With r2SCAN+rVV10, we obtain for a gain peak (mostly the O-H stretch of hydrogen-bonded OH bonded to Si) in the infrared difference spectrum (after less before, reacting groups only, field normal to the surface, 20 cm-1 line width) of the step O-Ru(C5H5)(CO)2* + H2O → O-Ru(OH)(CO)2* + CpH (earlier: RuCpEt(CO)2 binds at O-H and loses Et as C2H6) on α-cristobalite SiO2(101) with 4.9 single silanols per nm² (1.6 nm² cell) (remark: not checked against measurements; the product may have lower forms) a ΔIIR gained per cell (equal-height single line) of 540 km/mol.
Calculations on a gain peak (mostly the antisymmetric stretch of H bonded to two B) in the infrared difference spectrum (after less before, reacting groups only, field normal to the surface, 20 cm-1 line width) of the step Si-H* + B2H6 → Si-B2H5* + H2 on Si(100)-(2×1)-H phase with all dimers doubly occupied as H–Si–Si–H (cell area 1.2 nm²) with r2SCAN+rVV10 (remark: not checked against measurements; the product may have lower forms) yield a ΔIIR gained per cell (equal-height single line) of 43 km/mol.
With r2SCAN+rVV10, we obtain for a gain peak (mostly the Ge-H stretch of GeH bonded to three Ge) in the infrared difference spectrum (after less before, reacting groups only, field normal to the surface, 20 cm-1 line width) of the step S-H* + HfCl4 → S-HfCl3* + HCl on Ge(100)-(2×1), with one SH and one H on each dimer, and every SH on the same side of the row (1.3 nm² cell) (remark: not checked against measurements; the product may have lower forms) a ΔIIR gained per cell (equal-height single line) of 17 km/mol.
With r2SCAN+rVV10, we obtain for a gain peak (mostly the antisymmetric deformation of CH3 bonded to C; the lower in wavenumber of 2 such) in the infrared difference spectrum (after less before, reacting groups only, field normal to the surface, 20 cm-1 line width) of the step O-H* + AlEt3 → O-AlEt2* + C2H6 on (-111) facet of monoclinic HfO2 hydroxylated to 2.3 terminal and 2.3 bridging OH sites per nm² (cell area 1.3 nm²) (remark: not checked against measurements; the product may have lower forms) a ΔIIR gained per cell (equal-height single line) of 2.2 km/mol.